Calculated properties

## amorphous In-Ga-Zn-O (In:Ga:Zn = 4:1:1), In atom (with a share of the trapped electrons; neighbours O at 2.07, 2.21, 2.21, 2.38 and 2.42 Å; nearest metal Ga at 2.86 Å; 1.81 Å from the defect) at an O vacancy with one H 3.7 Å away (charge -1; as H on metal; the missing O was bonded to 4 In; the metals nearest to the vacant site are Ga at 1.7 Å, In at 1.7 Å, In at 1.8 Å, In at 3.2 Å and Zn at 3.6 Å)
LAK on r2SCAN geometries results
remark: such values missed their lab check, which had only other elements; a learned potential made the glass; it may ionize in a larger cell; metals trap two of the electrons, and in HSE06 such forms are almost never as stable as charge +1; the sign means little, as η is near 1
¹¹⁵In NMR quadrupolar coupling parameter C_Q: -129 MHz
η (EFG): 0.87

## second saddle point on the path by which HF and H3O⁺ together cleave the Sc–N bond of the ScN model compound ScF2(H2O)-NHSc(OH)2(H2O) in water, 3 further explicit waters, etchant at 1 mol/L, its parts already together, a path on which the metal first binds the new group; at this point: Sc-N breaks and H transfer
B3LYP-D4/C-PCM results
internuclear distance of the scissile Sc–N bond to the leaving group: 2.948 Å
magnitude of the imaginary wavenumber: 135 cm-1

## hexagonal GaN, In–Li defect pair (In_Ga–Li_Ga), charge 0, spin 1, about C1 symmetry, nucleus: Ga with 4 N at 1.91 to 1.96 Å, 1.96 Å from the atom with the most spin
PBEsol on HSE06 geometries results
remark: the isotropic part lacks core polarization
gallium-69 contact hyperfine constant: -33.9 MHz
axial hyperfine coupling constant b of ⁶⁹Ga (with A∥ = a + 2b): 1.43 MHz

## reaction Al(C2H5)2(Cp)* → Al(C2H5)2* + (Cp)* on Al-terminated NiAl(100)
harmonic transition-state theory on rev-vdW-DF2 results
remark: this method missed its lab check on barriers; no saddle was found on the path
300 °C reverse rate constant per site at unit coverages, log10(k/s⁻¹): 5.9
log10 of the reactive sticking coefficient at 300 °C: 0.0

## a Si vacancy near the interface of HfO2/SiO2 on Si(001), 4.4 Å into the Si from interface 1, the upper (001) face of Si against SiO2, at a site bonded to 4 Si, Fermi level at the VBM of Si, against Si
HISS results
remark: one site in one model; the defect moves or rebonds away from this site; not checked against measurements
formation energy of the defect with charge q = -2: 6.78 eV

## wurtzite-structure AlN containing 8.33 at.% beryllium and 8.33 at.% silicon relative to total cations, stress-free, one quasi-random Al40Be4Si4N48 cell
HSE06 on r2SCAN+rVV10 geometries results
remark: this method missed its lab check
calculated VBM–CBM gap (counting any defect levels): 5.28 eV

## the reaction HI* + O* → OH* + I* on Al-terminated Ni2Al3(10-11)
rev-vdW-DF2 results
remark: this method missed its lab check
ETS − EIS, with the reactants adsorbed separately as the initial state: 0.16 eV

## zinc-blende InP (space group F-43m), Si on In's site next to a vacancy of P, charge +1, Cs symmetry, local vibrational mode: the 4th highest of 5, in a phonon gap
r²SCAN results
fraction of the mode's kinetic energy localized on the defect's Si atom: 0.23
kinetic energy fraction of the mode localised on the largest contributor of the 3 P neighbours at 2.29 Å from the defect Si: 0.21
largest single-atom fractional contribution to the kinetic energy of the mode among 3 nearby indium atoms: 0.07
fraction of the mode's kinetic energy on a P atom 2.29 Å from the defect's Si atom (2nd largest fraction among 3 such atoms): 0.06
squared amplitude of the normalised mass-weighted eigenvector on a nearby In atom (2nd largest value among 3 such atoms): 0.06
fraction of the mode's kinetic energy on a P atom 2.29 Å from the defect's Si atom (3rd largest fraction among 3 such atoms): 0.06

## clean Si(001)-2×1, strained by −3.0% in its plane, neutral Al atom on Si's site, 2.22 nm² cell
rev-vdW-DF2//r2SCAN+rVV10 results
remark: r2SCAN+rVV10 missed its lab check; may include the trapping of the dopant's carrier
segregation energy from layer 9 to the surface layer, negative if favorable: -0.89 eV
third-layer segregation energy between the dimer rows, referenced to the ninth layer, negative if favourable: -0.35 eV
layer-9-to-layer-4 segregation energy, inter-row position, negative values favour segregation: -0.21 eV
segregation energy from the ninth to the sixth atomic layer, negative if favourable: -0.04 eV

## bare Mo(110), gain peak (mostly the umbrella of CH3 bonded to Mo and Si) in the infrared difference spectrum (after less before, reacting groups only, field normal to the surface, 20 cm-1 line width) of the step SiHMe3 → SiMe3* + H*, 1.1 nm² cell
r2SCAN+rVV10 results
remark: not checked against measurements; the product may have lower forms
IR intensity increase ΔI per cell, as one line of the same peak height: 2.1 km/mol

## 4H-SiC(11-20) with an overlayer of SiO2, C atom (bonded to 1 C at 1.56 Å and 3 Si at 1.92 to 1.95 Å; 1.7 Å from the defect's centre; 5.5 Å into the 4H-SiC from the interface) at a Si vacancy (charge +1; spin moment 1 μB; 6.8 Å into the 4H-SiC from the interface) in a stack
r2SCAN ΔSCF on HSE06 geometries results
remark: atoms' shifts narrowly missed their lab check; one small model of the interface; the mean of any spin-split line; atoms move off their sites
C 1s binding energy shift with respect to the same atom without the defect: 1.09 eV

## amorphous InGaZnO4 with 6.9 OH per nm², band of the Al-O stretch of O bonded to Al, Ga and Zn (mixed with the skeletal bend at Ga bonded to five O; one mode per cell) at the reacting site before the step O-AlMe(OiPr)* + H2O → O-Al(OH)(OiPr)* + CH4 (earlier: AlMe2(OiPr) monomer binds at O-H and loses Me as CH4), 1.2 nm² cell
rev-vdW-DF2 results
remark: such values missed their lab check in r2SCAN+rVV10; one small patch, and a learned potential made the glass
harmonic wavenumber: 821 cm-1

## reaction Ru(Me-amd)2(CO)2* → Ru(Me-amd)2(CO)* + CO* on Al-terminated RuAl(100) precovered with 2.5 CH3 per nm², 1.61 nm² cell, Me-amd: N,N'-dimethylacetamidinate
harmonic transition-state theory on RPBE//rev-vdW-DF2 results
remark: the barrier may be far too high, as the path may not begin at the reactant's lowest pose; the saddle has no imaginary mode on a rigid slab; DFT didn't follow the whole path; may be too fast, as any rise to the separated fragments isn't counted
log10(kf/s⁻¹) at 200 °C: -3.4
log10(kf/s⁻¹) at 300 °C: -0.6
log10(kf/s⁻¹) at 400 °C: 1.3

## gaseous TaCl2(OEt), name: dichloro(ethoxo)tantalum
binary-encounter-Bethe (BEB) theory on G0W0 levels//ωB97X-D3(BJ) results
remark: not checked against measurements; spin-contaminated
rate coefficient for ionization by electron impact (Maxwell–Boltzmann distribution, k_BT_e = 2 eV): 1.4e-15 m³/s
rate coefficient for ionization by electron impact (Maxwell–Boltzmann distribution, k_BT_e = 3 eV): 7.2e-15 m³/s
rate coefficient for ionization by electron impact (Maxwell–Boltzmann distribution, k_BT_e = 5 eV): 3.5e-14 m³/s
rate coefficient for ionization by electron impact (Maxwell–Boltzmann distribution, k_BT_e = 10 eV): 1.5e-13 m³/s

## bimolecular oxidative-addition reaction between Mo(CH2CHCHCH2)2(g) and CH3CH2I(g) producing Mo(CH2CHCHCH2)2(C2H5)I(g)
transition-state theory with Eckart tunneling on ωB97M-V//ωB97X-D3(BJ) results
remark: this method missed its lab check on rates; needs a change of spin, so may be far slower; may be far slower at low pressure; backside and radical paths weren't searched
log10 of the fraction of collisions leading to reaction at 100 °C (singlet path, high-pressure limit): -8.1
log10 of the fraction of collisions leading to reaction at 200 °C (singlet path, high-pressure limit): -7.9
log10 of the fraction of collisions leading to reaction at 300 °C (singlet path, high-pressure limit): -7.8
log10 of the fraction of collisions leading to reaction at 400 °C (singlet path, high-pressure limit): -7.6

## Si(100)-(2×1), with one Br on each dimer atom, C atom (in CH3; bonded to 3 H, and to Si of the surface) of reacted InMe3 (split into C2H6BrIn (with Br from the slab, with no bond to the surface) and CH3 (on Si)), coverage 0.85 per nm²
r2SCAN on r2SCAN+rVV10 geometries results
remark: other products may be lower
C Bader charge (ground state): -0.73 e
Bader charge on C in the core-hole state, including the charge of the hole: -1.46 e
adsorbate's uptake of Bader electrons in response to core ionisation (overstates the charge transfer): 0.31

## Al(111) (clean surface), surface Al atom (bonded to 8 Al, and to C of the adsorbate; 0.1 Å below the adsorbate-free surface's top heavy atom; one of 3 alike) beside reacted hexafluorobutadiene (split into 2 × F (on Al) and C4F4 (on Al)), coverage 0.91 per nm²
r2SCAN on r2SCAN+rVV10 geometries results
remark: other products may be lower
Al Bader charge (ground state): 0.62 e
Bader charge on Al in the core-hole state, including the charge of the hole: -0.78 e
highest minus lowest initial-state Al 2p3/2 core-level shift (CLS) among like atoms: 0.09 eV

## fourth intermediate in the aqueous cleavage of the Si-N bond of Si(NH2)2(OH)-NHSiH3 (a cluster model of silicon nitride) by acid hydrolysis with H3O⁺, 2 further explicit waters, etchant at 1 mol/L, associative path; at this point: adduct
B3LYP-D4/C-PCM results
internuclear distance of the scissile Si–N bond to the leaving group: 2.001 Å

## sinoite (Si2N2O), substitutional B on the Si site, net spin 2 μB at charge +1 and 1 μB at charge 0
HSE results
remark: such values missed their lab check
effective mode energy in charge state +1, one-dimensional +1/0 configuration coordinate: 64 meV
reorganisation energy λ for q = 0, starting at the q = +1 equilibrium geometry: 0.91 eV
dimensionless Huang–Rhys coupling constant S for the defect relaxing in charge state 0 from its charge +1 geometry: 11
effective mode energy in charge state 0, one-dimensional +1/0 configuration coordinate: 74 meV

## monoclinic HfO2, Al–S defect pair (Al_Hf–S_O), charge 0, spin 1/2, on the O site with 3 Hf at a mean 2.08 Å, about C1 symmetry, nucleus: O with 3 Hf at 2.05 to 2.14 Å, 2.67 Å from the atom with the most spin
r2SCAN on HSE06 geometries results
remark: this charge is never the stable one
¹⁷O quadrupole coupling constant: 2.00 MHz
spin-up minus spin-down electron count in the atom's Voronoi cell: 0.052 electrons

## a-HfO2 on a-InGaZnO4, O atom (bonded to 2 Zn at 1.87 to 1.96 Å and 1 In at 2.07 Å; 1.7 Å from the defect's centre; at the interface) at interstitial H (charge +1; 1.7 Å into the amorphous HfO2 from the interface) in a stack
HSE06 ΔSCF results
remark: atoms' shifts narrowly missed their lab check; one small model of the interface
core-level O 1s binding-energy shift (relative to the mean line inside the atom's own layer without the defect): 0.31 eV

## Pca2₁ HfO2:N (3.12% anion-site substitution, 1.56% of O sites vacant for charge compensation), (111) film at +2% biaxial strain, Hf32O61N2 cell, lowest unconstrained path found for polarization reversal in 32 formula units
LDA results
remark: not checked against measurements
barrier height for polarization switching: 35.9 meV per formula unit

## rock salt-type Al0.67Sc0.33N:Zn,Hf (4.17% Zn, 4.17% Hf, relative to all cations), stress-free, one quasi-random Al28Sc16Hf2Zn2N48 cell
LDA results
remark: the same calculation in HSE06 missed its lab check
calculated VBM–CBM gap (counting any defect levels): 1.08 eV

## an O vacancy with added Se near the interface of amorphous SiO2 on amorphous InGaZnO4, 0.8 Å into the amorphous InGaZnO4 from interface 1
r²SCAN results
remark: one site in one model; the glass itself may hold the carrier; includes a wider rearrangement of the stack; the same calculation in HSE06 missed its lab check
(+4/+3) charge transition level above the a-InGaZnO4 VBM: 0.53 eV
(+3/+2) charge transition level above the a-InGaZnO4 VBM: 0.64 eV

## Ru(0001) (clean), band of the C-O stretch of CO bonded to Ru (one mode per cell) at the reacting site after the step CoCp(CO)2 → Co(C5H5)(CO)* + CO*, 1.0 nm² cell
rev-vdW-DF2 results
remark: such values missed their lab check in r2SCAN+rVV10; the product may have lower forms
harmonic wavenumber: 1937 cm-1

## one Mo atom coadsorbed with 0.25 monolayer of S on Ir(111)
GGA-PBEsol results
remark: the same calculation in r2SCAN+rVV10 missed its lab check on metal adatoms; the adatom is metastable, as it's lower once it enters or rearranges the surface; the added element's arrangement is assumed
adsorption energy relative to the free atom (negative = bound): -5.567 eV

## dissociation of adsorbed SiHCl3 into SiHCl2* and Cl* on Si-terminated Mo3Si(110) bearing 3.7 PF3 per nm², 1.35 nm² cell
harmonic transition-state theory on optB88-vdW//rev-vdW-DF2 results
remark: the same calculation in rev-vdW-DF2 missed its lab check on clean surfaces' barriers; a lower path, on which other bonds change too, may exist; any barrier to entering the layer is left out
log10 of the reactive sticking probability at 300 °C, assuming no blocking by the layer: -4.4

## AlI(ads) → Al(ads) + I(ads) on RhAl(110) (Al/Rh termination) with 7.9 P nm⁻² preadsorbed, 1.01 nm² cell
r2SCAN+rVV10//rev-vdW-DF2 results
remark: the same calculation in rev-vdW-DF2 missed its lab check on clean surfaces' barriers; the layer has a lower arrangement that the search missed; the surface itself rearranges; counts from the reactant's rearranged layer; the search may have missed a lower arrangement of the layer
transition-state energy relative to the gas-phase reactant: -1.20 eV
transition-state destabilisation relative to the clean surface, both energies referenced to the gas (positive = less stable): 1.92 eV

## compressively strained SiO2/Si(001) (1.5% biaxial), Si atom (bonded to 3 O at 1.62 to 1.64 Å and 1 Si at 2.39 Å; 1.5 Å from the defect's centre; 1.3 Å into the amorphous SiO2 from the interface) at an O vacancy (charge 0; 2.7 Å into the amorphous SiO2 from the interface) in a stack
r2SCAN ΔSCF on HSE06 geometries results
remark: atoms' shifts narrowly missed their lab check; one small model of the interface; the frozen core made Si's shifts 12% too large in test molecules; includes this model's interface dipole
Si 2p core-level shift relative to the mean binding energy inside defect-free Si: 3.15 eV

## (0001)-oriented α-Al2O3 with its surface hydroxylated to 15.3 bridging OH per nm², Cl atom (in BCl; bonded to B) of the adsorbed product of the step O-H* + O-BCl2* → (O)2BCl* + HCl (earlier: BCl3 binds at O-H and loses Cl as HCl), coverage 0.73 per nm²
r2SCAN on r2SCAN+rVV10 geometries results
remark: the product may have lower forms
adsorbate's uptake of Bader electrons in response to core ionisation (overstates the charge transfer): 0.19

## chlorine substituting for oxygen in amorphous indium gallium zinc oxide (In:Ga:Zn = 2:3:1), at an O site originally bonded to Ga at 1.85 Å, Ga at 2.02 Å, In at 2.09 Å
HSE06 (relaxed in HSE06) results
remark: a learned potential made the glass; not checked against measurements; one site in one model
Fermi level, counted upwards from the conduction band minimum, at which the ion takes two electrons and parts into a neutral O vacancy and a distant ion (charge +1): 0.44 eV

## gaseous Se(SiH3)2, name: bis(silyl)selenium
G0W0@ωB97X-D3(BJ)//ωB97X-D3(BJ) results
ionization energy of occupied level 7, counted from the highest, degenerate levels grouped: 18.2 eV